Relaxed structures from a DFT study of the Al vacancy at the perfect basal screw dislocation in AlN (P63mc)

They can include metastable forms and reference structures, such as a clean host or a free molecule. Learned potentials proposed many of the starting structures, and made any amorphous part.

The defect in the dipole's cell (Al287N288, charge -1, net moment 2 μB), relaxed in r2SCAN:
575
Lattice="16.2484 -14.9327 1.5532 16.1962 14.9327 -1.5536 0 0 12.4276" pbc="T T T"
N 22.724 7.174 -0.64
Al 10.128 7.764 -0.611
Al 20.932 7.766 -0.471
N 20.934 9.667 -0.45
Al 11.937 10.225 -0.457
N 20.925 4.709 -0.375
Al 11.941 5.283 -0.393
N 11.926 7.178 -0.445
N 17.324 7.183 -0.365
Al 15.529 7.768 -0.362
N 15.529 9.664 -0.361
Al 17.323 10.255 -0.352
N 15.537 4.69 -0.285
Al 17.33 5.286 -0.293
N 17.319 12.151 -0.28
Al 15.524 12.74 -0.256
N 11.928 2.189 -0.168
Al 20.907 2.808 -0.24
N 17.322 2.202 -0.126
Al 15.533 2.792 -0.137
N 15.56 -0.293 0.111
N 20.882 -0.31 0.103
Al 17.349 0.303 0.079
Al 22.642 0.3 0.132
Al 11.96 0.287 0.156
N 3.774 2.198 0.187
Al 29.038 2.787 0.227
Al 15.562 -2.191 0.257
Al 20.947 -2.202 0.337
N 11.964 -2.799 0.358
N 10.202 -0.311 0.352
N 25.393 2.158 0.39
N 22.719 -2.82 0.515
Al 10.178 -2.198 0.507
Al 7.442 2.785 0.516
N 10.164 -5.273 0.637
Al 22.749 -4.691 0.584
N 7.44 4.68 0.575
Al 25.446 5.244 0.647
N 26.381 -5.271 0.909
Al 6.534 -4.676 0.942
Al 9.224 5.272 0.944
N 9.214 7.169 0.926
Al 23.644 7.756 0.888
N 6.52 -2.774 0.968
Al 26.39 -2.284 0.997
N 26.523 -0.434 0.964
Al 23.66 2.749 1.048
N 23.655 4.671 0.984
N 20.021 7.185 1.099
Al 12.834 7.764 1.12
N 12.837 9.653 1.111
Al 20.024 10.251 1.121
N 28.194 -2.828 1.199
Al 4.729 -2.202 1.179
N 9.178 2.183 1.231
N 12.846 4.687 1.188
Al 20.028 5.287 1.184
N 14.629 7.176 1.192
Al 18.227 7.77 1.18
N 18.227 9.667 1.192
Al 14.626 10.252 1.195
Al 6.481 0.32 1.309
N 18.233 4.697 1.265
Al 14.639 5.281 1.253
N 14.626 12.148 1.281
Al 18.222 12.739 1.281
N 4.719 -0.304 1.38
N 14.628 2.197 1.433
N 20.017 2.203 1.362
Al 12.84 2.792 1.371
Al 18.234 2.795 1.403
N 31.776 -0.294 1.454
Al 1.116 0.302 1.472
Al 28.168 0.302 1.457
N 23.613 -0.334 1.622
Al 14.657 0.297 1.647
N 14.642 -12.734 1.696
Al 18.241 -12.135 1.709
N 12.877 -0.303 1.725
N 18.259 -0.287 1.657
Al 20.06 0.306 1.655
N 18.258 -10.237 1.847
N 14.662 -2.786 1.828
Al 18.263 -2.185 1.815
N 28.132 2.18 1.777
Al 4.683 2.804 1.781
N 12.871 -10.25 1.946
Al 14.659 -9.653 1.87
Al 20.049 -9.642 1.928
N 14.659 -7.755 1.923
Al 18.259 -7.158 1.928
N 18.262 -5.263 1.911
Al 14.662 -4.682 1.916
N 20.05 -2.775 1.906
Al 12.87 -2.2 1.882
Al 9.223 0.269 1.897
N 6.437 2.173 1.937
N 20.051 -7.751 2.01
Al 12.861 -7.172 2.002
N 12.869 -5.277 2.006
Al 20.059 -4.67 1.975
Al 23.681 -2.146 2.046
Al 26.317 2.694 2.027
N 9.237 -2.782 2.106
N 26.376 4.656 2.143
Al 6.506 5.271 2.116
N 9.239 -7.771 2.192
Al 23.668 -7.168 2.219
N 23.676 -5.271 2.17
Al 9.248 -4.685 2.205
Al 25.463 -4.669 2.449
N 7.454 -5.267 2.469
N 25.455 -2.766 2.523
Al 7.454 -2.194 2.509
N 10.155 4.68 2.545
N 22.726 7.173 2.462
Al 10.128 7.769 2.495
Al 22.736 5.265 2.551
Al 20.935 7.765 2.634
Al 11.92 10.261 2.648
N 3.817 -2.784 2.733
N 7.502 -0.297 2.716
N 22.724 2.198 2.721
N 20.936 4.698 2.734
Al 11.941 5.283 2.715
N 11.924 7.177 2.663
N 17.324 7.182 2.741
Al 15.53 7.769 2.745
N 15.53 9.665 2.746
N 20.935 9.666 2.656
Al 29.078 -2.195 2.786
Al 10.152 2.795 2.772
N 15.538 4.691 2.822
Al 17.332 5.284 2.811
Al 17.324 10.255 2.754
N 17.32 12.152 2.826
N 11.927 2.189 2.938
Al 20.95 2.79 2.874
Al 15.526 12.745 2.852
N 2.024 -0.294 2.998
N 29.094 -0.296 2.974
Al 3.806 0.308 2.982
Al 30.873 0.304 3.026
N 17.324 2.203 2.977
Al 15.536 2.793 2.968
N 17.34 -12.733 3.239
N 15.566 -0.292 3.216
N 21.024 -0.269 3.235
Al 17.357 0.305 3.183
Al 22.904 0.325 3.197
Al 15.55 -12.136 3.261
Al 11.96 0.287 3.262
N 3.774 2.199 3.293
Al 29.056 2.821 3.326
N 15.567 -10.239 3.405
Al 17.357 -9.644 3.407
N 17.358 -2.777 3.378
Al 15.566 -2.19 3.363
Al 20.989 -2.162 3.443
N 20.958 -10.232 3.479
Al 11.949 -9.661 3.522
N 17.358 -7.749 3.474
Al 15.563 -7.161 3.473
N 15.567 -5.266 3.468
N 20.973 -5.262 3.543
Al 17.361 -4.671 3.455
N 11.963 -2.801 3.463
N 10.201 -0.312 3.458
N 11.954 -7.757 3.562
Al 20.965 -7.158 3.576
Al 11.959 -4.695 3.565
N 22.771 -2.751 3.636
Al 10.177 -2.199 3.613
Al 7.441 2.786 3.622
N 22.755 -7.765 3.748
Al 10.153 -7.185 3.731
N 10.163 -5.277 3.742
Al 22.766 -4.647 3.692
N 25.435 2.396 3.653
N 7.44 4.681 3.68
Al 25.453 5.22 3.751
N 26.38 -5.27 4.016
Al 6.536 -4.68 4.048
Al 9.224 5.274 4.049
N 9.212 7.172 4.032
Al 23.649 7.748 3.994
N 6.521 -2.777 4.074
Al 26.366 -2.126 4.112
N 23.641 4.72 4.111
Al 23.687 2.81 4.186
N 20.022 7.186 4.203
Al 12.831 7.773 4.221
N 12.832 9.666 4.207
Al 20.023 10.252 4.226
N 28.162 -2.778 4.301
Al 4.73 -2.203 4.286
N 9.177 2.182 4.337
N 12.846 4.687 4.295
Al 20.029 5.287 4.284
N 14.626 7.18 4.297
Al 18.228 7.77 4.285
N 18.227 9.667 4.298
Al 14.624 10.257 4.298
Al 6.481 0.32 4.415
N 18.232 4.699 4.372
Al 14.637 5.283 4.359
N 14.624 12.151 4.385
Al 18.222 12.74 4.388
N 4.719 -0.304 4.487
N 14.627 2.197 4.537
N 20.015 2.212 4.464
Al 12.84 2.792 4.477
Al 18.232 2.799 4.505
N 26.544 -0.293 4.572
N 31.781 -0.289 4.562
Al 1.121 0.305 4.579
Al 28.249 0.366 4.569
Al 20.081 0.319 4.735
N 14.65 -12.728 4.8
Al 18.242 -12.133 4.813
N 12.877 -0.303 4.83
N 18.276 -0.284 4.752
Al 14.657 0.296 4.75
N 14.663 -2.785 4.933
Al 18.273 -2.182 4.915
N 28.19 2.246 4.893
Al 4.682 2.805 4.887
N 12.877 -10.223 5.049
N 18.26 -10.235 4.952
Al 14.666 -9.642 4.973
Al 20.051 -9.638 5.031
N 14.665 -7.747 5.028
Al 18.261 -7.156 5.033
N 18.266 -5.261 5.015
Al 14.663 -4.681 5.02
N 20.063 -2.772 4.999
Al 12.87 -2.201 4.987
N 23.752 -0.27 5.01
Al 9.223 0.269 5.004
N 6.436 2.173 5.043
N 20.053 -7.746 5.112
Al 12.866 -7.166 5.103
N 12.871 -5.272 5.11
Al 20.064 -4.666 5.075
Al 26.403 2.864 5.126
N 9.237 -2.783 5.212
Al 23.685 -2.154 5.215
Al 6.506 5.271 5.221
N 9.244 -7.777 5.298
Al 23.669 -7.16 5.324
N 23.677 -5.26 5.277
Al 9.248 -4.688 5.31
N 26.401 4.75 5.302
Al 25.469 -4.656 5.548
N 7.455 -5.271 5.576
N 25.459 -2.76 5.635
Al 7.455 -2.194 5.615
N 10.155 4.68 5.65
N 22.722 7.188 5.579
Al 10.127 7.771 5.6
Al 22.726 5.287 5.665
Al 20.93 7.77 5.741
N 3.817 -2.783 5.839
N 7.502 -0.297 5.822
N 22.671 2.204 5.847
N 20.927 4.716 5.847
Al 11.94 5.285 5.819
N 11.924 7.18 5.767
N 17.323 7.184 5.846
N 20.933 9.67 5.763
Al 11.925 10.257 5.753
Al 29.076 -2.177 5.887
Al 25.418 0.352 5.926
Al 10.152 2.795 5.877
N 15.536 4.692 5.927
Al 17.329 5.287 5.916
Al 15.528 7.772 5.85
N 15.528 9.667 5.851
Al 17.322 10.256 5.859
N 17.319 12.152 5.933
N 11.927 2.188 6.044
Al 20.915 2.816 5.983
Al 15.523 12.743 5.959
N 2.025 -0.293 6.107
N 29.126 -0.284 6.094
Al 3.807 0.308 6.089
Al 30.893 0.309 6.147
N 17.321 2.204 6.079
Al 15.532 2.793 6.072
N 17.346 -12.73 6.345
N 15.566 -0.292 6.318
Al 17.357 0.305 6.279
Al 15.557 -12.131 6.368
N 20.944 -0.292 6.356
Al 11.959 0.286 6.367
Al 22.703 0.339 6.394
N 3.776 2.199 6.4
N 15.569 -10.234 6.511
Al 17.36 -9.642 6.513
N 17.36 -2.776 6.477
Al 15.567 -2.19 6.466
Al 29.086 2.818 6.451
N 20.957 -10.231 6.584
Al 11.982 -9.628 6.641
N 17.36 -7.748 6.579
Al 15.565 -7.158 6.58
N 15.568 -5.264 6.575
N 20.966 -5.265 6.649
Al 17.362 -4.672 6.559
N 11.964 -2.801 6.57
Al 20.961 -2.187 6.558
N 10.201 -0.313 6.564
N 25.407 2.226 6.646
N 11.968 -7.735 6.671
Al 20.962 -7.161 6.681
Al 11.961 -4.696 6.672
Al 10.178 -2.2 6.718
Al 7.441 2.784 6.728
Al 10.158 -7.182 6.832
N 10.165 -5.274 6.848
Al 22.76 -4.662 6.804
N 22.747 -2.767 6.758
N 7.439 4.679 6.785
N 22.754 -7.763 6.851
Al 25.446 5.295 6.869
N 26.38 -5.265 7.121
N 9.212 7.168 7.137
Al 23.639 7.773 7.106
Al 6.534 -4.678 7.152
N 6.52 -2.775 7.18
Al 26.389 -2.164 7.247
N 23.657 4.709 7.212
Al 9.223 5.271 7.154
Al 23.661 2.807 7.28
N 20.017 7.193 7.312
Al 12.832 7.77 7.327
N 12.833 9.662 7.314
Al 20.022 10.253 7.333
N 28.176 -2.785 7.41
Al 4.729 -2.202 7.392
N 9.178 2.182 7.444
N 12.845 4.686 7.399
Al 20.019 5.297 7.395
N 14.627 7.179 7.404
Al 18.224 7.773 7.393
N 18.225 9.669 7.405
Al 14.624 10.255 7.406
N 26.419 -0.288 7.466
Al 6.481 0.32 7.523
N 18.226 4.702 7.479
Al 14.636 5.283 7.464
N 14.623 12.15 7.494
Al 18.221 12.739 7.495
N 4.719 -0.303 7.594
N 14.626 2.197 7.642
N 19.994 2.21 7.572
Al 12.839 2.792 7.582
Al 18.216 2.802 7.612
N 31.786 -0.293 7.68
Al 1.122 0.303 7.691
Al 28.173 0.309 7.651
N 14.674 -12.725 7.916
Al 18.243 -12.133 7.922
N 12.875 -0.303 7.935
N 18.245 -0.289 7.862
Al 14.655 0.296 7.854
Al 20.028 0.317 7.858
N 14.663 -2.785 8.037
Al 18.256 -2.188 8.024
N 28.155 2.212 7.979
Al 4.682 2.803 7.995
N 18.259 -10.235 8.059
Al 14.677 -9.64 8.086
Al 20.05 -9.641 8.138
N 14.668 -7.745 8.137
Al 18.258 -7.159 8.14
N 18.259 -5.266 8.122
Al 14.665 -4.68 8.128
N 20.042 -2.783 8.109
Al 12.87 -2.2 8.093
N 23.713 -0.279 8.099
Al 9.223 0.268 8.11
N 12.892 -10.223 8.168
N 20.051 -7.75 8.217
Al 12.87 -7.161 8.217
N 12.872 -5.268 8.221
Al 20.055 -4.677 8.184
N 6.437 2.174 8.151
Al 26.371 2.814 8.183
N 9.238 -2.78 8.319
Al 23.669 -2.176 8.325
Al 6.504 5.265 8.327
N 9.236 -7.738 8.414
Al 23.667 -7.17 8.43
N 23.673 -5.271 8.384
Al 9.249 -4.684 8.416
N 26.379 4.703 8.375
N 7.452 -5.256 8.686
Al 25.463 -4.671 8.657
N 25.448 -2.775 8.748
Al 7.455 -2.194 8.722
N 22.721 7.184 8.684
Al 10.128 7.759 8.705
N 10.155 4.679 8.757
Al 22.724 5.282 8.769
Al 20.929 7.772 8.85
N 3.817 -2.782 8.946
N 7.502 -0.297 8.93
N 22.655 2.193 8.934
N 20.924 4.714 8.949
Al 11.941 5.281 8.926
N 11.926 7.174 8.873
N 20.933 9.671 8.871
Al 11.924 10.245 8.862
Al 29.075 -2.187 9
Al 25.417 0.284 9.016
Al 10.152 2.794 8.985
N 15.534 4.691 9.034
Al 17.326 5.288 9.024
N 17.322 7.185 8.954
Al 15.528 7.77 8.957
N 15.529 9.665 8.958
Al 17.322 10.256 8.967
N 17.318 12.152 9.04
Al 20.901 2.814 9.085
Al 15.524 12.742 9.065
N 2.026 -0.295 9.217
N 29.086 -0.294 9.188
Al 3.807 0.307 9.198
Al 30.864 0.301 9.248
N 11.928 2.189 9.152
N 17.312 2.204 9.188
Al 15.527 2.794 9.18
N 15.552 -0.294 9.426
Al 17.336 0.305 9.39
N 17.35 -12.732 9.456
Al 15.564 -12.134 9.484
N 20.921 -0.298 9.453
Al 11.961 0.286 9.475
Al 22.685 0.328 9.505
N 3.776 2.198 9.509
Al 29.058 2.795 9.548
N 15.573 -10.237 9.624
Al 17.361 -9.644 9.623
N 17.35 -2.782 9.586
Al 15.56 -2.191 9.575
N 20.955 -10.233 9.692
Al 11.97 -9.643 9.743
N 17.359 -7.75 9.688
Al 15.564 -7.161 9.691
N 15.564 -5.267 9.684
Al 17.358 -4.676 9.668
N 11.965 -2.797 9.678
Al 20.945 -2.196 9.664
N 10.202 -0.311 9.671
N 25.39 2.196 9.707
N 11.958 -7.745 9.779
Al 20.958 -7.17 9.788
N 20.958 -5.277 9.756
Al 11.963 -4.69 9.781
Al 10.178 -2.198 9.826
Al 7.441 2.785 9.836
Al 10.158 -7.165 9.947
Al 22.75 -4.679 9.909
N 22.728 -2.786 9.854
N 7.439 4.68 9.895
N 22.75 -7.773 9.956
N 10.166 -5.265 9.959
Al 25.443 5.272 9.965
N 26.381 -5.28 10.225
N 9.214 7.166 10.246
Al 23.641 7.765 10.212
Al 6.533 -4.672 10.263
N 6.52 -2.772 10.289
N 23.653 4.693 10.308
Al 9.225 5.269 10.264
Al 26.378 -2.186 10.358
Al 23.648 2.791 10.37
N 20.018 7.191 10.419
Al 12.834 7.761 10.434
N 12.838 9.65 10.419
Al 20.022 10.252 10.442
N 28.171 -2.797 10.522
Al 4.729 -2.201 10.5
N 26.389 -0.31 10.548
N 12.846 4.687 10.509
Al 20.02 5.295 10.503
N 14.63 7.176 10.512
Al 18.224 7.772 10.501
N 18.225 9.669 10.512
Al 14.627 10.251 10.512
Al 6.481 0.32 10.63
N 9.178 2.183 10.552
N 18.225 4.702 10.585
Al 14.638 5.281 10.574
N 14.628 12.145 10.6
Al 18.221 12.739 10.602
N 4.719 -0.303 10.702
N 19.988 2.208 10.675
Al 12.839 2.792 10.692
Al 18.213 2.802 10.719
N 31.773 -0.293 10.78
Al 1.114 0.302 10.796
Al 28.141 0.288 10.761
N 14.627 2.197 10.753
N 14.654 -12.731 11.017
Al 18.243 -12.135 11.032
N 12.875 -0.302 11.045
N 18.227 -0.293 10.964
Al 14.655 0.296 10.966
Al 20.004 0.313 10.957
N 14.662 -2.786 11.149
Al 18.25 -2.191 11.132
N 23.672 -0.297 11.137
N 28.14 2.191 11.083
Al 4.682 2.803 11.103
N 18.259 -10.237 11.17
Al 14.666 -9.65 11.192
Al 20.05 -9.644 11.247
N 14.662 -7.753 11.244
Al 18.256 -7.162 11.249
N 18.254 -5.269 11.231
Al 14.663 -4.682 11.237
N 20.032 -2.794 11.214
Al 12.869 -2.198 11.203
Al 9.224 0.269 11.218
N 12.877 -10.24 11.269
N 20.049 -7.754 11.327
Al 12.864 -7.168 11.325
N 12.87 -5.274 11.329
Al 20.051 -4.684 11.292
N 6.437 2.174 11.258
Al 26.355 2.78 11.285
N 9.237 -2.779 11.427
Al 23.648 -2.196 11.42
Al 6.505 5.266 11.438
N 9.238 -7.756 11.515
Al 23.664 -7.184 11.535
N 23.665 -5.294 11.485
Al 9.248 -4.681 11.526
N 26.372 4.677 11.468
N 7.452 -5.261 11.792
Al 25.451 -4.7 11.755
N 25.425 -2.816 11.837
Al 7.454 -2.192 11.83
N 10.156 4.68 11.865
Al 22.73 5.267 11.876
N 7.503 -0.296 12.037
N 22.654 2.182 12.022
N 3.817 -2.783 12.054
Al 29.079 -2.199 12.108
Al 25.321 0.262 12.139
Al 10.152 2.794 12.093
N 2.023 -0.295 12.321
N 29.084 -0.305 12.293
Al 3.805 0.307 12.304
Al 30.862 0.3 12.352
N 17.341 -12.733 12.562
Al 15.549 -12.139 12.587
N 15.566 -10.242 12.73
Al 17.356 -9.646 12.73
N 17.354 -2.779 12.7
N 20.957 -10.233 12.801
Al 11.96 -9.659 12.847
N 17.356 -7.751 12.797
Al 15.561 -7.164 12.797
N 15.564 -5.269 12.791
Al 17.359 -4.675 12.777
N 11.954 -7.758 12.885
Al 20.956 -7.171 12.898
N 20.952 -5.281 12.865
Al 11.961 -4.693 12.888
N 22.751 -7.77 13.07
Al 10.155 -7.177 13.054
